orthorhombic ZnMn2O4 in Fddd by r²SCAN+U+rVV10 => theoretical band gap 1.44 eV; vs lab value: ZnMn2O4 (spinel, I41/amd): band gap 1.7 eV (p-type)
Ca2PN3 in Cmce by r²SCAN+rVV10 => formation energy -1.40 eV/atom
orthorhombic CaMn2Br6 in Pnnm by r²SCAN+U+rVV10 => net magnetic moment 0.00 μB/atom
trigonal CsPbIO6 in P312 by HSE06 => theoretical band gap 3.13 eV